Computed values

CrMo3Ru2 in R-3m, +2.4% biaxial strain in the (11-20) plane
functional: r2SCAN+SOC
DOS within ~0.2 eV of E$_{F}$: 0.672 states/eV per atom
strain energy per atom: 22.95 meV per atom
average in-plane stress (σ$_{xx}$ + σ$_{yy}$)/2 (tensile > 0): 10.05 GPa

Ca$_{2}$Os$_{2}$Ge$_{2}$C in C2/m
functional: r²SCAN
lattice parameter a: 11.08 Å
b-axis lattice constant: 4.137 Å
unit-cell parameter c: 7.146 Å
D$_{calc}$: 8.067 g/cm^3
average nearest-neighbor distance: 2.276 Å
conventional unit cell angle β: 129.1 deg